DFT results

| formula | symmetry | method | remark | result |
|---|---|---|---|---|
| Ag3PO4 | Pmn21 | r²SCAN | signs depend on the cell's orientation | e15 0.03 C m⁻²; e24 0.34 C m⁻²; e31 0.44 C m⁻²; e32 0.71 C m⁻²; e33 -0.40 C m⁻² |
| GaOF | P4_12_12, tetragonal | r²SCAN | signs depend on the cell's orientation | e14 0.05 C m⁻² |
| alpha-LiNH2 | - | r²SCAN | signs depend on the cell's orientation | e14 0.11 C m⁻²; e15 -0.12 C m⁻²; e31 0.01 C m⁻²; e36 -0.20 C m⁻² |
| ordered Mg0.5Cd0.5Te0.5Se0.5 | Cc, monoclinic | r²SCAN+rVV10 and r²SCAN | signs depend on the cell's orientation | e31 0.16 C m⁻²; e32 -0.16 C m⁻²; e33 0.00 C m⁻²; e35 0.01 C m⁻² |
| Sr4Al6O12Te sodalite | - | r²SCAN | signs depend on the cell's orientation | e14 0.24 C m⁻² |
| CuAuAl2O4 | P-6m2, hexagonal | r²SCAN | signs depend on the cell's orientation | e22 -0.05 C m⁻² |
| SrIr2P2 | P3_221, trigonal | r²SCAN | signs depend on the cell's orientation | e11 0.99 C m⁻²; e14 -0.60 C m⁻² |
| ZnIn2Te3Se | P1, triclinic | r²SCAN+rVV10 and r²SCAN | signs depend on the cell's orientation | e31 -0.04 C m⁻²; e32 0.03 C m⁻²; e33 0.02 C m⁻²; e34 -0.01 C m⁻²; e35 -0.01 C m⁻²; e36 -0.16 C m⁻² |
| Al2CTe | I-42d, tetragonal | r²SCAN | signs depend on the cell's orientation | e14 0.14 C m⁻²; e36 0.28 C m⁻² |
| rhombohedral CsGeBr3 | - | r²SCAN+rVV10 and r²SCAN | signs depend on the cell's orientation | e15 -0.35 C m⁻²; e22 0.14 C m⁻²; e31 -0.39 C m⁻²; e33 -0.65 C m⁻² |
| RhSeF | P3m1 | r²SCAN+rVV10 and r²SCAN | signs depend on the cell's orientation | e15 0.08 C m⁻²; e22 0.13 C m⁻²; e31 -0.63 C m⁻²; e33 -0.44 C m⁻² |
| Nb2MoO8 | P1, triclinic | r²SCAN | signs depend on the cell's orientation | e11 1.10 C m⁻²; e12 -0.31 C m⁻²; e13 -0.10 C m⁻²; e14 0.00 C m⁻²; e15 0.01 C m⁻²; e16 0.05 C m⁻² |